Compound	System	Functional	Remark	Isotropic ⁷³Ge hyperfine constant [MHz]	Anisotropic ⁷³Ge hyperfine coupling constant b (A∥ = a + 2b) [MHz]
germanium	Pt$_{\mathrm{Ge}}$ defect, at the measured lattice, charge -1, spin 1/2, about Cs symmetry, nucleus: Ge with 4 Ge at 2.45 to 2.49 Å, 3.85 Å from the atom with the most spin, mean of 2 alike	DD-PBE0 on HSE06 geometries	sensitive to the k-mesh; rough, as it's sensitive to the k-mesh; the isotropic part lacks core polarization	-11.2	-0.98